Computed values

Formula	Space group	Theory	Average distance between Nb and its 12 nearest neighbours [Å]
TaNbAl6	Cmmm, orthorhombic	PBEsol	2.813